Task: estimate the revTPSS result for FeCo6 in C2/m, monoclinic.
Answer: enthalpy of formation 0.02 eV per atom

Q: What does r2SCAN meta-GGA give for Ta3GaB in Cmcm?
A: The enthalpy of formation is -0.48 eV per atom.

Q: What does HSE06 hybrid DFT give for Ca3AlSb3 in Pnma, orthorhombic?
A: The enthalpy of formation is -0.97 eV per atom.

Q: What does r2SCAN meta-GGA give for TlNi3S3 in P6_3/m, hexagonal?
A: The enthalpy of formation is -0.44 eV per atom.

Q: What does r2SCAN+rVV10 give for MgInI3 in Cmcm?
A: The enthalpy of formation is -0.91 eV per atom.

Task: estimate the HSEsol result for Cu2BeSnTe4 in I-4, tetragonal.
Answer: enthalpy of formation -0.30 eV per atom

Q: What does r2SCAN meta-GGA give for ZnGa36N36 in P3m1, trigonal (spin-restricted)?
A: The enthalpy of formation is -0.55 eV per atom.

Task: estimate the r2SCAN meta-GGA result for UPtSn in P-62m, hexagonal.
Answer: enthalpy of formation -0.75 eV per atom

Q: What does r2SCAN meta-GGA give for orthorhombic perovskite yttrium orthocobaltite?
A: The enthalpy of formation is -2.61 eV per atom.

Q: What does r2SCAN meta-GGA give for SrRh2Al3 in P6/mmm?
A: The enthalpy of formation is -0.72 eV per atom.

Q: What does r2SCAN+rVV10 give for HfSn15Te16 in R-3m?
A: The enthalpy of formation is -0.27 eV per atom.

Task: estimate the r2SCAN meta-GGA result for Ti3SnN2 in P63/mmc.
Answer: enthalpy of formation -1.41 eV per atom

Task: estimate the r2SCAN meta-GGA result for Li2ZrTeO6 in R3, rhombohedral.
Answer: enthalpy of formation -2.30 eV per atom

Q: What does r2SCAN+rVV10 give for Ag2GeSeS2 in Cc, monoclinic?
A: The enthalpy of formation is -0.25 eV per atom.

Task: estimate the HSEsol result for CaInI3 in Cmcm, orthorhombic.
Answer: enthalpy of formation -1.26 eV per atom

Task: estimate the r2SCAN+U+rVV10 result for black dioptase (copper(II) metasilicate) in R-3, rhombohedral.
Answer: enthalpy of formation -2.12 eV per atom